DFT results

crystal, space group, functional, transverse speed of sound in a polycrystal [km/s], elastic Debye temperature [K]
Al₃BN₂P₂, No. 6, PBE, 5.029, 703.7
GeSi₄, No. 12, r2SCAN+SOC, 4.726, 567.0